Simulation summary

r2SCAN with semicore states run on amorphous In-Zn oxide (In:Zn = 1:3), O atom (bonded to 3 Zn at 1.90 to 1.94 Å), defect-free, quenched sample 5 (remark: such values missed their lab check; a learned potential made the glass) finished: quadrupole coupling C_Q of ¹⁷O = 3.49 MHz